Calculated properties

corundum Al2O3, migration of the Ru interstitial, 1+ charge state, unpaired electrons: 1 by r2SCAN → ΔE_m for migration in the (0 0 1) plane 2.81 eV, upper bound on the 3D migration barrier 2.85 eV
β-Ga2O3, vacancy-assisted diffusion of substitutional S on O sites, neutral charge state by RPA+ on HSE06's orbitals (remark: this method missed its lab check) → E_mig for diffusion along [0 1 0] 3.56 eV